Computed values

compound	space group	system	theory	remark	result
zinc-blende GaP	F4̄3m, #216	point defect Y_Ga, neutral charge state	r2SCAN	-	distance from Y to P (the 4 nearest P) 2.64 Å; stretching force constant between Y and P (the 4 nearest P) 7.9 eV/Å²
Si-I	-	Au_Si–C_Si pair, N↑ − N↓ equivalent to 1 μB at q = 0 and 2 μB at q = -1	r2SCAN + one-dimensional multiphonon theory with HSE06 coupling	the spin is unsure; other routes probably dominate; such values missed their lab check badly, and real capture can be far faster	direct multiphonon capture cross-section at 300 K (electron capture at charge 0) 7.2e-20 cm²
oxygen interstitial (O_i) in a-In-Ga-Zn-O with In:Ga:Zn = 2:1:1	-	peroxo site, q = 0 geometry: d(O–Ga) = 2.09 Å, d(O–In) = 2.29 Å, d(O′–In) = 2.18 and 2.19 Å, EF = EC, vs. ½O₂	DD-PBE0	a learned potential made the glass; not checked against measurements, and a related check on crystals missed; a single hole may be bound too weakly; one site in one model	formation energy (charge -1) -0.02 eV
orthorhombic ScSi	Cmcm, #63	random distribution of Sc on the Si sublattice, 6.2 defects per 100 lattice sites, i.e. 12% of the Si sublattice, static lattice, directionally averaged	LDA + Kubo-Greenwood on PBEsol geometries	not checked against measurements	residual resistivity 161 μΩ cm; residual resistivity per defect concentration 26 μΩ cm per % of sites